DFT (r2SCAN) predicts that Sc3Rh [Pnma] has an imaginary part of the dielectric constant due to interband transitions at 3 eV of 14 and an imaginary part of the dielectric constant due to interband transitions at 5 eV of 6.1.
r2SCAN+rVV10 gives In5Bi3 [I4/mcm] an imaginary part of the dielectric constant due to interband transitions at 0.5 eV of 187, an imaginary part of the dielectric constant due to interband transitions at 0.75 eV of 146, an imaginary part of the dielectric constant due to interband transitions at 1 eV of 101, an imaginary part of the dielectric constant due to interband transitions at 1.25 eV of 71, an imaginary part of the dielectric constant due to interband transitions at 1.5 eV of 54 and an imaginary part of the dielectric constant due to interband transitions at 2 eV of 26.
DFT (r2SCAN) gives Pd5AgBi2 [I4/mmm] an imaginary part of the dielectric constant due to interband transitions at 0.5 eV of 38, an imaginary part of the dielectric constant due to interband transitions at 0.75 eV of 45, an imaginary part of the dielectric constant due to interband transitions at 1 eV of 44, an imaginary part of the dielectric constant due to interband transitions at 1.25 eV of 35, an imaginary part of the dielectric constant due to interband transitions at 1.5 eV of 26 and an imaginary part of the dielectric constant due to interband transitions at 2 eV of 24.
DFT (r2SCAN) predicts that Nb2Ni2Pt [P4/mbm] has an imaginary part of the dielectric constant due to interband transitions at 3 eV of 29 and an imaginary part of the dielectric constant due to interband transitions at 5 eV of 11.
DFT (r2SCAN) gives Ta5W4 [I4/mmm] an imaginary part of the dielectric constant due to interband transitions at 3 eV of 19 and an imaginary part of the dielectric constant due to interband transitions at 5 eV of 17.
DFT (r2SCAN) predicts that Ba2Ag3In4Al [P-4m2] has an imaginary part of the dielectric constant due to interband transitions at 3 eV of 9.6 and an imaginary part of the dielectric constant due to interband transitions at 5 eV of 4.7.
DFT (r2SCAN) predicts that Ru6ZnSi5 [Immm] has an imaginary part of the dielectric constant due to interband transitions at 0.5 eV of 30, an imaginary part of the dielectric constant due to interband transitions at 0.75 eV of 9.2, an imaginary part of the dielectric constant due to interband transitions at 1 eV of 4.3, an imaginary part of the dielectric constant due to interband transitions at 1.25 eV of 2.6, an imaginary part of the dielectric constant due to interband transitions at 1.5 eV of 3.2 and an imaginary part of the dielectric constant due to interband transitions at 2 eV of 7.2.
DFT (r2SCAN) gives HoPd2Ge [Pnma] an imaginary part of the dielectric constant due to interband transitions at 3 eV of 12 and an imaginary part of the dielectric constant due to interband transitions at 5 eV of 7.3.
DFT (r2SCAN) predicts that YZrZn [Cmcm] has an imaginary part of the dielectric constant due to interband transitions at 3 eV of 14 and an imaginary part of the dielectric constant due to interband transitions at 5 eV of 5.7.
DFT (r2SCAN) gives Y4Ag3 [I4/mmm] an imaginary part of the dielectric constant due to interband transitions at 0.5 eV of 37, an imaginary part of the dielectric constant due to interband transitions at 0.75 eV of 24, an imaginary part of the dielectric constant due to interband transitions at 1 eV of 22, an imaginary part of the dielectric constant due to interband transitions at 1.25 eV of 22, an imaginary part of the dielectric constant due to interband transitions at 1.5 eV of 20 and an imaginary part of the dielectric constant due to interband transitions at 2 eV of 14.
r2SCAN+rVV10 gives MgAlC [R-3m] an imaginary part of the dielectric constant due to interband transitions at 0.5 eV of 6.4, an imaginary part of the dielectric constant due to interband transitions at 0.75 eV of 34, an imaginary part of the dielectric constant due to interband transitions at 1 eV of 24, an imaginary part of the dielectric constant due to interband transitions at 1.25 eV of 11, an imaginary part of the dielectric constant due to interband transitions at 1.5 eV of 7.8 and an imaginary part of the dielectric constant due to interband transitions at 2 eV of 5.6.
DFT (r2SCAN) gives Co3InSn2 [P6/mmm] an imaginary part of the dielectric constant due to interband transitions at 3 eV of 13 and an imaginary part of the dielectric constant due to interband transitions at 5 eV of 13.